With RPBE, we obtain for a single Mo adatom on the Co(0001) surface alloy with 25 at.% Pb in the outermost layer (remark: the same calculation in r2SCAN+rVV10 missed its lab check on metal adatoms; the added element's arrangement is assumed; one such structure, met by chance) an adsorption energy from the free atom, once it has entered or rearranged the surface of -4.982 eV.